First-principles data

Compound & Symmetry & Case & Method & Seebeck coefficient at 900 K and a hole concentration of 10¹⁹ cm⁻³ in the constant relaxation time approximation [uV/K] & Transport effective mass at a hole density of 10¹⁹ cm⁻³ and 900 K [m₀] & Complexity factor at 900 K under 10¹⁹ cm⁻³ hole doping & Peak thermoelectric power factor (PF) for holes at 900 K with a constant relaxation time of 10 fs [μW/(cm K²)] & Peak thermoelectric power factor (PF) for holes along the most favourable axis at 900 K with a constant relaxation time of 10 fs [μW/(cm K²)] & Best-to-worst-axis S²σ ratio at 900 K, at the hole concentration that maximizes the best-axis S²σ \\
\hline
ordered SnTe$_{0.25}$Se$_{1.75}$ & R3m & temperature: 900, bands: hse06, doping: 19 & Boltzmann transport at a constant relaxation time (r2SCAN's bands fitted to HSE06's, with spin-orbit coupling) & -22 & 1.60 & 1.5 & 31.2 & 41.8 & 1.6 \\
Mg1 Na1 Sb1 & P4/nmm & temperature: 900, bands: hse06, doping: 19 & Boltzmann transport at a constant relaxation time (r2SCAN's bands fitted to HSE06's, with spin-orbit coupling) & 489 & 0.71 & 3.0 & 60.7 & 88.6 & 13.6 \\
Cs1 I1 La2 Te4 Zn1 & I4/mcm & temperature: 900, bands: hse06, doping: 19 & Boltzmann transport at a constant relaxation time (r2SCAN's bands fitted to HSE06's, with spin-orbit coupling) & 447 & 0.97 & 1.2 & 21.7 & 32.8 & 2.0 \\
In3 S2 & C2/m & temperature: 900, bands: hse06, doping: 19 & Boltzmann transport at a constant relaxation time (r2SCAN's bands fitted to HSE06's, with spin-orbit coupling) & 430 & 0.83 & 1.2 & 26.4 & 44.7 & 2.9 \\